amorphous InGaZnO4 (a-InGaZnO4), Ga atom (bonded to 5 O at 1.86 to 2.01 Å), defect-free, melt-quenched sample 6 by r2SCAN with semicore states (remark: such values missed their lab check; a learned potential made the glass) → quadrupole coupling C_Q of ⁷¹Ga 14.3 MHz